First-principles data

## Co7V (Fm-3m), substitutional tantalum impurity at the vanadium site (Ta(V)), 1/4 substitution
r2SCAN+rVV10 results
remark: doubtful
DOS near E_F (about ±0.4 eV): 0.795 states/eV per atom
spin polarisation near the Fermi level: -70.00 %
net μ_spin per cell: 38.26 μ_B
largest atomic spin magnetic moment: 2.068 μ_B

## AgIn (P6/mmm), (10-10) surface, 18.1 Å film
OFR2 results
workfunction: 4.00 eV

## Al2Si2O7 (P2_1/c), (010) surface plane, film 9.3 angstroms in thickness
N12-SX results
remark: doubtful: it includes the strain energy of another functional's geometry
γ_surf: 1.16 J/m²

## CrMo4V8 (C2/m), (110) surface plane, film 7.6 angstroms in thickness
hybrid DFT (HSE06) results
calculated band gap: 0.00 eV

## MgZrO3 (magnesium zirconate) (R-3), substitutional aluminum impurity at the magnesium site (Al(Mg)), 1/8 substitution
HLE17 results
net μ_spin per cell: 0.995 μ_B
largest atomic spin magnetic moment: 0.321 μ_B

## Ir2O2F3, (001)-oriented slab, about 11 Å thick, orientation given in the ordered crystal's axes, with chlorine in place of the outermost fluorine
DFT (PBEsol) results
spin polarisation near the Fermi level: 4.85 %
largest atomic spin magnetic moment: 0.457 μ_B

## Ti2S3Se (Pm)
optB88-vdW results
calculated band gap: 0.00 eV

## Au3Sb2 (P-3m1), (10-11) surface plane, film 9.5 angstroms in thickness
DFT (r2SCAN) results
workfunction: 4.40 eV

## Cu2Ag3 (P4/nmm), (101) surface plane, film 11.2 angstroms in thickness
HSE12 results
workfunction: 4.11 eV

## Hg3CdSTe3 (Pmm2), substitutional silver impurity at the cadmium site (Ag(Cd)), 1/4 substitution
r2SCAN+D4 results
remark: doubtful: it includes the strain energy of another functional's geometry
substitutional energy: 1.42 eV

## CuAu8Ge2 (C2/m), (010) surface plane, film 5.3 angstroms in thickness
HISS results
calculated band gap: 0.00 eV

## Mg2PbS3 (P-3m1), (11-20) surface, 3.8 Å film
PET-OMat-S (machine-learned potential) results
γ_surf: 0.28 J/m²